Simulation summary

1. Si dangling bond (backed by three O) with added O near the interface of SiO2 on the polar faces of 4H-SiC, 4.6 Å into the amorphous SiO2 from interface 1, the Si face, (0001), of 4H-SiC against SiO2: HISS (remark: one site in one model; shallow levels aren't counted; a lower structure may be missing; the passivant also bonds to other atoms) stable charge state at the VBM of 4H-SiC 0.00 e, equilibrium charge state at E_F = E_C in 4H-SiC -1 e